DFT results

Formula & Space group & System & Functional & Result \\
\hline
hexagonal TaNbN2 & #187 & biaxially strained by -2% in the (0001) plane & DFT (PBEsol) & electronic density of states near the Fermi level (within about 0.2 eV) 0.181 states/eV per atom; mean carrier speed at the Fermi energy 4.012 10⁵ m/s \\
ZrNbTi2Si4 & Pmmm & - & r2SCAN meta-GGA & electronic density of states near the Fermi level (within about 0.2 eV) 0.497 states/eV per atom \\